- AlInN2(010) [wurtzite (10-10)] with a BaAg5(11-21) overlayer: r2SCAN+rVV10 with HSE06 band edges (remark: this method failed a lab check: a barrier's change between two metals on one substrate) electron Schottky barrier 1.08 eV, hole Schottky barrier 1.44 eV
- F-43m ZnSe(100) on I-42d SiO2(110): r2SCAN+rVV10 with HSE06 band edges band offset VBM(film) − VBM(substrate) 3.00 eV, band offset CBM(film) − CBM(substrate) -2.49 eV
- In(101)/scheelite-type LiYF4(112) stack: r2SCAN+rVV10 (remark: this method failed a lab check: a work of adhesion's change between two substrates) interfacial work of separation 0.30 J/m2, W_adh (upper limit 2 × metal surface energy) 0.30 J/m2, Young's contact angle 114 deg
- TiNBr on MoS2: r2SCAN+rVV10 with HSE06 band edges band offset CBM(top layer) − CBM(bottom layer) -1.206 eV